DFT results

Calculations on [Cu(CH2N5)(H2O)] = [Cu(CH2N5)(OH)]⁻ + H⁺ in aqueous solution (ligand, in any protonation state: 5-aminotetrazolate) with r²SCAN-D4/SMD//B3LYP-D4 with 12 explicit outer waters (remark: the same calculation in ωB97M-V/SMD missed its lab check; the method's mean absolute error on like measurements is 2.6 log units) yield an acidity constant pK_a at 25 °C of 5.6. Calculations on the acid dissociation equilibrium [Ru(C6H5N3)(H2O)5]³⁺ ⇌ [Ru(C6H5N3)(OH)(H2O)4]²⁺ + H⁺ in water (ligand, in any protonation state: benzotriazole) with r²SCAN-D4/SMD//B3LYP-D4 with no outer waters and a literature proton hydration energy (remark: the same calculation in ωB97M-V/SMD missed its lab check; the method's mean absolute error on like measurements is 4.0 log units) yield an acidity constant pK_a at 25 °C of -8.7. With ωB97M-V/C-PCM//B3LYP-D4 with no outer waters and a literature proton hydration energy, we obtain for C5H2F6O2(aq) ⇌ H⁺(aq) + C5HF6O2⁻(aq) (ligand, in any protonation state: hexafluoroacetylacetonate) (remark: the same calculation in ωB97M-V/SMD missed its lab check) an acidity constant pK_a at 25 °C of 0.1. Calculations on the aqueous equilibrium HI ⇌ I⁻ + H⁺ with r²SCAN-D4/SMD//B3LYP-D4 with 12 explicit outer waters (remark: the method's mean absolute error on like measurements is 2.0 log units; a species often fell apart among outer waters) yield an acidity constant pK_a at 25 °C of -15.0. Calculations on the aqueous equilibrium NH4⁺ ⇌ NH3 + H⁺ with PBE0-D3(BJ)/SMD//B3LYP-D4 with 12 explicit outer waters (remark: the method's mean absolute error on like measurements is 1.6 log units) yield an acidity constant pK_a at 25 °C of 6.9. With ωB97M-V/SMD//B3LYP-D4 with 12 explicit outer waters, we obtain for the aqueous equilibrium [WO2(C6H6O7)(OH)]⁻ ⇌ [WO2(C6H5O7)(OH)]²⁻ + H⁺ (ligand, in any protonation state: citrate) (remark: this method missed its lab check; the method's mean absolute error on like measurements is 1.6 log units) an acidity constant pK_a at 25 °C of 3.4 and a ΔG° of reaction at 25 °C of 19.6 kJ mol⁻¹. Calculations on the loss of H⁺ from [TiO(H2O)5]²⁺ to form [Ti(OH)3(H2O)3]⁺ in aqueous solution with ωB97M-V/SMD//B3LYP-D4 with 12 explicit outer waters (remark: this method missed its lab check; the method's mean absolute error on like measurements is 1.6 log units) yield an acidity constant pK_a at 25 °C of -0.4 and a ΔG° of reaction at 25 °C of -2.5 kJ mol⁻¹. With PBE0-D3(BJ)/SMD//B3LYP-D4 with 12 explicit outer waters, we obtain for the loss of H⁺ from [Al(H3SiO4)(H2O)5]²⁺ to form [Al(H3SiO4)(OH)(H2O)4]⁺ in aqueous solution (ligand, in any protonation state: silicate) (remark: the same calculation in ωB97M-V/SMD missed its lab check; the method's mean absolute error on like measurements is 2.2 log units) an acidity constant pK_a at 25 °C of 3.1. Calculations on the aqueous equilibrium C2HF3O2 ⇌ C2F3O2⁻ + H⁺ (ligand, in any protonation state: trifluoroacetate) with ωB97M-V/SMD//B3LYP-D4 with 12 explicit outer waters plus a DLPNO-CCSD(T) correction found without them (remark: the method's mean absolute error on like measurements is 1.0 log units; a species often fell apart among outer waters) yield an acidity constant pK_a at 25 °C of 0.4. Calculations on the acid dissociation equilibrium [In(C2H7NO)(H2O)4]³⁺ ⇌ [In(C2H7NO)(OH)(H2O)3]²⁺ + H⁺ in water (ligand, in any protonation state: ethanolamine) with ωB97M-V/SMD//B3LYP-D4 with no outer waters and a literature proton hydration energy (remark: this method missed its lab check; the method's mean absolute error on like measurements is 4.1 log units) yield an acidity constant pK_a at 25 °C of -1.3 and a ΔG° of reaction at 25 °C of -7.5 kJ mol⁻¹. Calculations on the aqueous equilibrium [MoO2(C4H4O6)(OH)(H2O)]⁻ ⇌ [MoO2(C4H3O6)(OH)(H2O)]²⁻ + H⁺ (ligand, in any protonation state: L-tartrate) with LC-ωPBE-D3(BJ)/SMD//B3LYP-D4 with no outer waters and a literature proton hydration energy (remark: the same calculation in ωB97M-V/SMD missed its lab check; the method's mean absolute error on like measurements is 4.1 log units) yield an acidity constant pK_a at 25 °C of 4.1. Calculations on the formation of [Ru(C2H6O7P2)(H2O)4]⁺(aq) from [Ru(C2H7O7P2)(H2O)5]²⁺(aq) with release of H⁺ and H2O into solution (ligand, in any protonation state: 1-hydroxyethane-1,1-diphosphonate) with LC-ωPBE-D3(BJ)/SMD//B3LYP-D4 with no outer waters and a literature proton hydration energy (remark: the same calculation in ωB97M-V/SMD missed its lab check; the method's mean absolute error on like measurements is 4.1 log units) yield an acidity constant pK_a at 25 °C of -6.4.